DFT results

monoclinic HfO2 (space group P21/c), Ba on Hf's site next to Ta on Hf's site, charge -2, spin 1/2, about C1 symmetry, nucleus: Hf with 7 O at 2.05 to 2.25 Å, 3.49 Å from the atom with the most spin | DD-PBE0 on HSE06 geometries (remark: hardly checked against measurements for such a metal; the isotropic part lacks core polarization) | ¹⁷⁷Hf isotropic hyperfine parameter a_iso 6.76 MHz | ¹⁷⁷Hf anisotropic hyperfine parameter b (A∥ = a + 2b) -0.26 MHz
hafnon (HfO₄Si), Si-Si pair (SiHf–SiHf), charge +1, spin 1/2, about C1 symmetry, nucleus: Hf with 8 O at 2.07 to 2.30 Å, 4.23 Å from the atom with the most spin | PBEsol on HSE06 geometries (remark: the isotropic part lacks core polarization) | ¹⁷⁷Hf isotropic hyperfine parameter a_iso -1.43 MHz | ¹⁷⁷Hf anisotropic hyperfine parameter b (A∥ = a + 2b) 0.14 MHz
HfZrO₄ (hafnium zirconium oxide) (space group No. 7), Y dopant on a Zr site (YZr), polar orthorhombic phase, Hf and Zr in alternate (001) planes, charge +1, spin 1, about C1 symmetry, nucleus: Hf with 7 O at 2.05 to 2.22 Å, 3.69 Å from the atom with the most spin | DD-PBE0 on HSE06 geometries (remark: a lower, rearranged state exists; the isotropic part lacks core polarization) | ¹⁷⁷Hf isotropic hyperfine parameter a_iso -10.7 MHz | ¹⁷⁷Hf anisotropic hyperfine parameter b (A∥ = a + 2b) 0.33 MHz